At the DFT (PBE) level, the (100) surface of Cd3SSeTe [Imm2] (8.9 Å film) shows an EA of 4.28 eV.
According to DFT (r2SCAN), Ru3Ir5 [Amm2] has a DOS within ~0.4 eV of E_F of 0.999 states/eV per atom.
At the DFT (r2SCAN) level, a neutral Al vacancy (V_Al) (next to 1 N) in In2AlN2P [Cm] (periodic cell with 36 atoms) (remark: doubtful) shows a net magnetic moment of the simulation cell (spin only) of 1.002 μ_B.
At the r²SCAN+rVV10 level, the (001) face of rock-salt lead telluride (t_film = 13.1 Å) shows a VBM depth below vacuum of 4.84 eV. Experimentally, PbTe (Fm-3m) has an ionisation energy of 5 eV (photoemission threshold).
At the DFT (PBEsol) level, Fe2PtPd [Pmmm] shows a DOS within ~0.2 eV of E_F of 0.647 states/eV per atom, a Fermi-surface average of v_F of 4.432 10⁵ m/s, a spin polarization P close to the Fermi level of -45.39 % and a maximum spin magnetic moment on a single atom of 2.871 μ_B.
At the DFT (PBE) level, the (001) face of ordered Hf0.5Zr0.5O2 [P2_1/c] (t_film = 5.3 Å) shows an EA of 3.18 eV.
At the DFT-LDA level, the (001) face of ordered Ge0.4Si0.6 [C2/m] (H-terminated 10.6 Å slab) shows an EA of 3.85 eV.
At the PET-OMat-S+D3(BJ) (machine-learned potential) level, GeSSe [P3m1] shows a ΔH_f of -0.24 eV per atom.
At the DFT (r2SCAN) level, the (100) surface of Li3SbO4 [I4/mmm] (6.2 Å film) shows a calculated band gap E_g of 2.14 eV.
At the DFT (r2SCAN) level, substitutional Sn on the Nb site (Sn_Nb) (site 1 of 3) in Nb3RuN4 [P3m1] (biaxial ε_∥ = -0.75% on (0001), 16.7% Sn) shows a DOS within ~0.4 eV of E_F of 0.430 states/eV per atom.
According to r²SCAN+rVV10, ZrSnS2Se2 [P2/m] (remark: doubtful) has a DOS within ~0.2 eV of E_F of 0.091 states/eV per atom.
At the DFT (PBEsol) level, the (100) surface of matlockite-type BaFI [P4/nmm] (11.5 Å film) shows a VBM depth below vacuum of 5.15 eV.
According to DFT (PBEsol), the (001) face of EuTe (europium telluride) [Fm-3m] (t_film = 6.4 Å) (remark: doubtful) has a DOS within ~0.2 eV of E_F of 0.684 states/eV per atom and a spin polarization P close to the Fermi level of 93.26 %.
According to DFT (PBEsol), the (0001) face of MoFe3 [P6_3/mmc] (t_film = 8.1 Å) has an average nearest-neighbor distance ⟨d_NN⟩ of 2.443 Å, a z_max − z_min of the slab's atomic positions of 6.024 Å and a smallest interatomic separation of 2.429 Å.
At the DFT (PBEsol) level, RuAsP [Pmn2_1] shows an a-axis lattice constant of 2.913 Å, a unit-cell edge length b of 6.031 Å, a c of 5.270 Å, a calculated density of 7.425 g/cm3, an average nearest-neighbor distance ⟨d_NN⟩ of 2.335 Å and a smallest interatomic separation of 2.315 Å. Experimentally, RuAsP (loellingite, Pnnm) has a density of 7.41 g/cm³ (298 K).
According to hybrid DFT (HSE06), the (010) face of calcium carbide-II (t_film = 8.2 Å) has a VBM depth below vacuum of 6.21 eV.
According to DFT (PBEsol), a neutral Sn vacancy (V_Sn) (site 1 of 2) in ordered Sn0.25Si0.25Ge0.5 [R3m] (periodic cell with 32 atoms) has a DOS within ~0.4 eV of E_F of 0.231 states/eV per atom.
According to MACE-MPA-0 (machine-learned potential), K3TaNbSbO9 [Amm2] (remark: doubtful: the cell and its end members may not have kept one structure) has an energy relative to the composition-weighted average of K3TaNb2O9 and K3TaSb2O9 in their Cmmm forms of -7.306 meV per atom.
At the DFT (PBE) level, the (100) face of FeCoNi [I4mm] (t_film = 6.2 Å) shows an average nearest-neighbor distance ⟨d_NN⟩ of 2.404 Å, a z_max − z_min of the slab's atomic positions of 4.825 Å and a smallest interatomic separation of 2.344 Å.
At the PBE+D3(BJ) level, Ge2P2Te [P-3m1] shows a ΔH_f of 0.10 eV per atom.
According to revPBE, the (001) face of alpha-Sr2VO4 (t_film = 12.8 Å) has a work function Φ of 1.29 eV.
At the DFT (PBEsol) level, Cs2PbCdBrCl5 [Pmmm] shows a volume per atom of 32.6 Å^3/atom.
According to MACE-MPA-0 (machine-learned potential), a neutral Si vacancy (site 1 of 2) in Ge5Si [R3] (24-atom cell, Ge-rich) has an energy of formation of 2.07 eV.
At the rev-vdW-DF2 level, a freestanding sheet of CrAlO2Cl2 [Pmm2] (1 monolayer) shows a calculated band gap E_g of 1.05 eV.